Calculated properties

Formula & Case & Method & Remark & ε(0/-1) − E$_{VBM}$, Si$_{0.5}$Ge$_{0.5}$ [eV] & Trap depth below the Si$_{0.5}$Ge$_{0.5}$ conduction band edge, 0/-1 transition [eV] & (0/-1) charge transition level above the VBM of amorphous SiO$_{2}$ [eV] & Trap depth below the conduction band of amorphous SiO$_{2}$, 0/-1 transition [eV] \\
\hline
interstitial O near the interface of SiO2 on Si0.5Ge0.5(001) strained to Si & 3.7 Å into the amorphous SiO2 from interface 2, bonded to 1 O + 1 Si at charge 0, bonded to 2 Si at charge -2 & HSE06 & one site in one model; one charge is only metastable; its depth differs with its charge; this method missed its lab check & -0.40 & 1.14 & 4.05 & 3.42 \\